crystal	case	theory	remark	result
Si0.5Ge0.5(100)-(2×1) surface, each dimer atom capped by one H	etch step H2O2(g) → H2O (near the surface, with no covalent bond to it) + O (on its neighbour Si and a further Si), with the surface's Si-Si parted (the first reaction of H2O2 near the Ge-Si back bond of (*Si)2(*SiH)GeH), near the site: one Si atom starts bonded to Si at 2.35, Ge at 2.38, Ge at 2.40, Ge at 2.41 Å, 1.22 nm² cell	r2SCAN+rVV10	this method missed its lab check on barriers; another bond may react more easily; one random arrangement of the alloy	activation barrier (from the adsorbed state) 0.59 eV; transition-state energy (relative to the separated reactants) 0.29 eV; reverse barrier 5.38 eV; overall barrier (largest rise from any state to a later one) 0.59 eV
the gas-phase dissociative ionization e⁻ + CrO2H(NMe2) → CrO2(NMe2)⁺ + H + 2 e⁻	-	r2SCAN-D4//ωB97X-D3(BJ)	not checked against measurements; the double hybrid and the other functionals disagree	thermochemical threshold energy at 0 K 11.08 eV
dicobalt hexacarbonyl tert-butylacetylene adsorbed on amorphous HfO2 with 6.7 F per nm²	molecularly adsorbed at 0.84 per nm²	HSE06-D3//r2SCAN+rVV10	not checked against measurements; one small patch, and a learned potential made the glass; the surface is metastable, as it has a lower form	adsorption energy (negative if bound) -1.56 eV
hydroxylated hexagonal La2O3(0001) (10.0 OH/nm²)	surface O atom (bonded to 2 H and 2 La; donating 2 H bonds to O; 0.3 Å above the adsorbate-free surface's top heavy atom) beside reacted acetic acid (split into C2H3O2 (on La) and H (on O)), adsorbed at an areal density of 0.83/nm²	HSE06 ΔSCF on r2SCAN+rVV10 geometries	its lab check passed, but had no case like this; one of several forms of this termination; the surface is metastable, as it has a lower form; the substrate's O line converged slowly; other products may be lower; a little less sure, as it converged slowly	core-level O 1s binding-energy shift (relative to the substrate's own line) 4.11 eV
one H2O molecule on suspended monolayer 1H-MoS2 with a single-ring hole, three Mo and three S columns in top view removed	-	r2SCAN+rVV10	r2SCAN+rVV10 missed its lab check on the few such cases measured; the empty sheet may be in a higher spin state; one such state, which may not be the lowest	energy relative to the free gas (chemisorbed) -1.93 eV
solid Ti(C4H10Se)2Cl4 (C4H10Se has SMILES CC[Se]CC)	molecular crystal, space group P21/c, Z = 4 in the primitive cell	rev-vdW-DF2	this method missed its lab check on differences between like compounds	change in zero-point energy on sublimation -1.3 kJ/mol
cubic diamond (carbon)	Mg_C-Sn_C associate, charge -2, atom: Sn with 6 C at 1.98 to 2.35 Å and 1 Mg at 2.29 Å, part of the defect	PBEsol ΔSCF on r2SCAN geometries	such values missed their lab check, which had only other elements; one k-point can split like atoms by about 0.3 eV	core-level Sn 3d binding-energy shift (relative to Sn on C's site at charge 0) -2.21 eV
the reaction Ru(CH2CHCHCH2)(PhEt)* + O* → Ru(CH2CHCHCH)(PhEt)* + OH* on Ru(0001) precovered with 5.0 O per nm²	1.59 nm² cell, PhEt: ethylbenzene	harmonic transition-state theory on r2SCAN+rVV10//rev-vdW-DF2	the same calculation in rev-vdW-DF2 missed its lab check on clean surfaces' barriers; a pose with a barely broken bond is lower; an adsorbed state may be short-lived; may be too fast, as any rise to the separated fragments isn't counted	log10 of the forward rate constant in s⁻¹ (200 °C, per site at unit coverages) -3.1; log10 of the forward rate constant in s⁻¹ (300 °C, per site at unit coverages) -0.2; log10 of the forward rate constant in s⁻¹ (400 °C, per site at unit coverages) 1.8
the reaction SiH3N(CH3)2* → N(CH3)2* + SiH3* on Si-terminated PtSi(011) (axes b < a < c) precovered with 3.8 CH2CHCH2 per nm²	1.58 nm² cell	harmonic transition-state theory on r2SCAN+rVV10//rev-vdW-DF2	the same calculation in rev-vdW-DF2 missed its lab check on clean surfaces' barriers; may be too fast, as any rise to the separated fragments isn't counted	log10 of the forward rate constant in s⁻¹ (200 °C) 6.8; log10 of the forward rate constant in s⁻¹ (300 °C) 7.3; log10 of the forward rate constant in s⁻¹ (400 °C) 7.7
α-cristobalite SiO2(101) with 4.9 single silanols per nm²	O atom (in CrHO3; bonded to Cr; one of 2 alike) of the adsorbed product of the step O-CrO2Cl* + H2O → O-CrO2(OH)* + HCl (earlier: CrO2Cl2 binds at O-H and loses Cl as HCl), coverage 0.61 per nm²	r2SCAN ΔSCF on r2SCAN+rVV10 geometries	its lab check passed, but had no case like this; the product may have lower forms	initial-state part of the O 1s shift (relative to the substrate's own line) 0.72 eV
bilayer of BiTeI (Te-Bi-I from the bottom) on BiTeI (I-Bi-Te from the bottom) in AcB CbA stacking	stacking listed bottom to top, anions in uppercase	r2SCAN+rVV10	not checked against measurements	interlayer spacing between the facing atomic planes 3.337 Å; interlayer shear mode of rigid layers 10.3 cm-1; interlayer breathing mode of rigid layers 21.4 cm-1
amorphous In-Ga oxide (In:Ga = 1:5)	Ga atom (bonded to 5 O; 2.58 Å from the defect) at interstitial H (charge +1; as a hydroxyl; nearest metals Ga at 2.4 Å, Ga at 2.6 Å, Ga at 2.9 Å, Ga at 2.9 Å and In at 3.1 Å)	LAK on r2SCAN geometries	such values missed their lab check; a learned potential made the glass; includes a lasting rearrangement of the glass	quadrupole coupling C_Q of ⁷¹Ga 21.9 MHz